DFT results

* trigonal VTaHfC$_{3}$ (#156): GGA-PBE E$_{f}$ -0.68 eV atom⁻¹
* monoclinic ordered Sn$_{0.5}$Ge$_{0.5}$S$_{0.5}$Se$_{0.5}$ (#6): r²SCAN (remark: doubtful: it includes the strain energy of another functional's geometry) E$_{f}$ -0.34 eV atom⁻¹
* rhombohedral SnSi$_{6}$Ge$_{7}$ (#146), +0.8% biaxial strain in the (0001) plane: PET-OMat-S (machine-learned potential) strain energy E$_{s}$ 1.424 meV/atom, ⟨σ$_{∥}$⟩ (tension positive) 1.242 GPa
* orthorhombic LuSc$_{2}$N$_{3}$ (#71), +1.6% uniaxial strain along [001]: MACE-MPA-0 (machine-learned potential) volume 12.3 Å^3/atom